1. TaRuP in Pnma: DFT (r2SCAN) volume 14.0 Å³/atom
2. Ca3Cu7MgZn in R-3m, R-3m-type order, 100% pairs of dissimilar atoms: DFT (PBEsol) longitudinal speed of sound in a polycrystal 4.482 km/s, transverse speed of sound in a polycrystal 2.192 km/s, elastic Debye temperature 288.1 K
3. Mg3MoN4 in Pmn21: hybrid DFT (HSE06) (remark: doubtful) mean electron effective mass 1.89 m_e
4. MoMn2Al5 in I4/mmm, -3% uniaxial strain along [100]: DFT (PBEsol) density of states within about 0.2 eV of the Fermi level 0.569 states/eV per atom, spin polarisation near the Fermi level -3.35 %, largest spin moment on one atom 2.073 μB, energy relative to the unstrained cell 4.359 meV/atom, uniaxial stress, positive in tension -3.419 GPa
5. NpRh2Ge2 in I4/mmm, +4.5% uniaxial strain along [001], other dimensions held: hybrid DFT (HSE06) calculated band gap 0.00 eV
6. Ta2Mo5 in R-3m: DFT (r2SCAN) reflectance at 589 nm 59.74 %, refractive index at 589 nm 3.667, extinction coefficient at 589 nm 3.828, refractive index at 193 nm 1.094, extinction coefficient at 193 nm 3.187
7. InBi2Se4 in Pbam: DFT (PBEsol) formation energy -0.33 eV/atom
8. C22H10Cl4N2 in P-1, under 4 GPa: SOGGA (remark: doubtful) hole mass (harmonic mean over directions) 1.404 m_e
9. In4Te2SeS in R3m: B1WC calculated smallest direct gap 0.796 eV
10. C16H4Br4N4 in P-1: HSE06+D3 volume 14.2 Å³/atom
11. Ba2Bi2O5 in P21/c, +1.5% axial strain along [010] at fixed cross-section: DFT (PBEsol) hole mass (harmonic mean over directions) 1.377 m_e, energy relative to the unstrained cell 1.267 meV/atom, uniaxial stress, positive in tension 1.772 GPa
12. KMnOSe in P4/nmm: DFT (r2SCAN) (remark: not the ground state) net magnetic moment 1.00 μB/atom
13. In4SnS4 in Pa-3, in the In4SnSe4 lattice: BEEF-vdW hole mass (harmonic mean over directions) 0.493 m_e
14. SrRhPdO6 in P312: hybrid DFT (HSE06) largest spin moment on one atom 1.352 μB
15. HgZn7S6Se2 in P3m1: SOGGA11-X onset of strong absorption (10 per μm) 5.173 eV, reflectance at 589 nm 14.16 %, refractive index at 589 nm 2.206, extinction coefficient at 589 nm 0.000, refractive index at 193 nm 2.879, extinction coefficient at 193 nm 0.479
16. KAuSe in Cmcm: BEEF-vdW mean electron effective mass 0.67 m_e